DFT results

a freestanding (100)-oriented HfO₂ thin film 4 cation layers thick, cut from the ferroelectric orthorhombic Pca2_1 phase (uncapped clean surfaces, c-axis polar) was studied in r²SCAN+rVV10 (remark: not checked against measurements), where its separation of cation layers 1 and 2 (layer 1 outermost, mean of the two faces) equals 2.662 Å and its separation of cation layers 2 and 3 (layer 1 outermost, mean of the two faces) equals 2.667 Å.
Within r²SCAN+rVV10, a free-standing (111) film of 5 cation layers cut from polar orthorhombic (Pca21) ZrO2 (polar axis c, with 1 HCl taken up on each face per 46 Å² cell) (remark: not checked against measurements; it may have no barrier to the lower form; only metastable) is found to have an interlayer spacing between cation layers 1 and 2 (numbered from the positively polarized surface) of 3.015 Å, an interlayer spacing between cation layers 2 and 3 (numbered from the positively polarized surface) of 2.995 Å, an interlayer spacing between cation layers 3 and 4 (numbered from the positively polarized surface) of 2.995 Å and an interlayer spacing between cation layers 4 and 5 (numbered from the positively polarized surface) of 2.978 Å.